Relaxed structures from a DFT study of the gas-phase oxidative addition CoH(PF3)3 + CH3CH2I → CoH(C2H5)I(PF3)3

They can include metastable forms and fragments. Learned potentials proposed many of the starting structures.

A free molecule (1 Co, 9 F, 1 H and 3 P atoms, singlet), relaxed in ωB97X-D3(BJ):
14
pbc="F F F"
Co -0.392 0.402 0.237
F 0.463 1.309 -2.665
P 0.959 0.812 -1.269
F 1.837 -0.383 -1.748
F 2.096 1.863 -1.062
F 0.599 1.09 3.131
P 0.849 0.237 1.845
F 2.399 0.455 1.745
F 0.886 -1.174 2.506
F -3.251 -0.421 -0.749
P -1.728 -0.771 -0.76
F -1.823 -2.24 -0.248
F -1.594 -1.096 -2.288
H -1.302 -0.083 1.326

A free molecule (1 Co, 9 F, 1 H and 3 P atoms, triplet), relaxed in ωB97X-D3(BJ):
14
pbc="F F F"
Co -0.359 0.864 -0.156
F 2.637 1.53 -1.166
P 1.773 1.035 0.037
F 2.402 1.917 1.162
F 2.538 -0.291 0.334
F -0.769 -0.202 -3.084
P -0.583 -0.694 -1.615
F -1.841 -1.604 -1.501
F 0.477 -1.815 -1.893
F -1.384 0.623 2.806
P -0.918 -0.244 1.594
F 0.028 -1.221 2.375
F -2.154 -1.184 1.478
H -1.846 1.286 -0.371

A free molecule (2 C, 1 Co, 9 F, 6 H, 1 I and 3 P atoms, singlet), relaxed in ωB97X-D3(BJ):
22
pbc="F F F"
Co 0.158 -0.545 -0.307
C -0.25 1.121 0.742
H -0.573 0.815 1.747
H 0.695 1.668 0.882
C -1.293 2.046 0.124
H -0.989 2.413 -0.868
H -1.45 2.93 0.766
H -2.27 1.552 0.007
F 1.806 -0.265 2.392
P 1.571 -1.17 1.144
F 1.345 -2.516 1.882
F 3.052 -1.355 0.719
F -2.569 -1.981 -0.778
P -1.582 -1.492 0.31
F -2.593 -0.697 1.189
F -1.503 -2.782 1.174
F 0.935 0.391 -3.178
P 1.33 0.474 -1.682
F 2.844 0.148 -1.807
F 1.445 2.023 -1.565
H -0.826 -0.094 -1.297
I 0.717 -2.684 -1.596

The reactants' complex (2 C, 1 Co, 9 F, 6 H, 1 I and 3 P atoms, singlet), relaxed in ωB97X-D3(BJ):
22
pbc="F F F"
Co -0.3 -0.959 -0.298
F 0.267 -0.093 -3.261
P 0.901 -0.352 -1.854
F 2.074 -1.276 -2.306
F 1.708 0.985 -1.743
F 0.72 -0.18 2.543
P 1.027 -0.978 1.219
F 2.515 -0.493 1.048
F 1.346 -2.351 1.899
F -2.65 -2.802 -1.2
P -1.092 -2.64 -1.096
F -0.8 -3.997 -0.372
F -0.744 -3.115 -2.555
H -1.067 -1.548 0.832
C 0.253 2.833 0.809
H 0.225 3.426 -0.116
H 0.986 2.025 0.673
H 0.612 3.479 1.626
C -1.116 2.288 1.164
H -1.875 3.075 1.259
H -1.107 1.681 2.077
I -1.882 0.989 -0.345
